La4N3H3 (P2/m), (100) surface, 12.0 Å film
functional: PET-OMAD-S (machine-learned potential)
E_surf: 0.5 J m-2

LaNi2Ge2(100) surface (I4/mmm, #139), d_slab = 6.2 Å
functional: DFT (PBEsol)
mean nearest-neighbor separation: 2.457 Å
geometric slab thickness excluding atomic radii: 4.300 Å
minimum atomic pair distance r_min: 2.253 Å